Simulation summary

N loss from Ta(CH3)2NCl2* to give Ta(CH3)2Cl2* and N* on N-terminated ε-TaN(10-11) by rev-vdW-DF2 (remark: a lower path, on which other bonds change too, may exist; the barrier may be too low, as DFT didn't follow the whole path) => Ta-N separation at the saddle point for the dissociating bond 3.08 Å, magnitude of the TS imaginary frequency with the slab atoms held fixed 96 1/cm, Bader charge on the adsorbate in the transition state (net) -1.40 e, ZPE difference between transition state and initial state -0.01 eV